Calculated properties

bare W(110) slab, surface W atom (bonded to 10 W, and to O of the adsorbate; level with the adsorbate-free surface's top heavy atom; one of 2 alike) beside reacted acetic acid (split into C2H4O (on W) and O (on W)), coverage 0.88 per nm² / r²SCAN+rVV10 (remark: other products may be lower) / minimum W–W bond length: 2.67 Å / max. W-W bond distance: 3.18 Å / substrate–adsorbate bond distance d(W–O): 2.00 Å